## VSeTe (P-3m1, #164), sheet, 3-layer
PBE+D2 results
remark: doubtful
workfunction: 5.28 eV

## Sb, (0001) film, ~15 Å thick, outermost Sb replaced by Sn
LDA results
workfunction: 4.81 eV

## (10-11) C4Si surface (R-3m, #166), 9.5 Å thin film
PBE results
workfunction: 5.10 eV

## (10-10) 211 MAX phase V2AlC surface, 12.5 Å thin film
r2SCAN results
workfunction: 3.89 eV

## CoN (F-43m), (110) surface, 7.5 Å film
PBE results
workfunction: 5.14 eV

## CoCuSi2, (010) film, ≈11-Å-thick layer, indices in the ordered crystal's lattice basis
PBE results
workfunction: 4.12 eV

## (111) L12 AuCu3 surface (Pm-3m, #221), 10.7 Å thin film
PBE results
workfunction: 4.49 eV

## YCBr (C2/m), sheet, 1 layer
vdW-DF-cx results
workfunction: 4.67 eV

## (100) MnP-type NiSi surface (Pnma, #62), 5.2 Å thin film
PBE results
workfunction: 4.90 eV
observed: NiSi (Pnma): work function 4.82 eV

## (101) ThCr2Si2-type BaRu2As2 surface, 11.8 Å thin film
r2SCAN results
workfunction: 4.22 eV

## (010) CuAl7 surface (Cmmm, #65), 5.8 Å thin film
PBE results
workfunction: 4.01 eV

## (11-20) Si3CGe2 surface (P3m1, #156), 5.4 Å thin film
PBE results
workfunction: 4.79 eV